DFT (r2SCAN) run on LaOH [F-43m], neutral Li in an interstitial position (Li_{i}), supercell size: 24 atoms (remark: doubtful) finished: net spin moment of the cell = 1 μB
hybrid DFT (HSE06) run on Rb2SnTe5 [Fmmm], I substituting for Te (6-fold site), 1 in 20 finished: calculated widest gap near the Fermi level = 0.637 eV, calculated gap between filled and empty levels = 0.000 eV
optB88-vdW run on BiFeSc4 [C2/c] finished: density of states within about 0.4 eV of the Fermi level = 0.912 states/eV per atom
DFT (r2SCAN) run on CuNb2C [P6_3/mmc], W substitutional on Nb (W_{Nb}), substituted fraction x = 1/16 finished: lattice constant a = 3.128 Å, lattice constant c = 13.10 Å, mean distance from the doped site to its 3 nearest neighbours = 2.083 Å, change in volume per atom = -0.592 %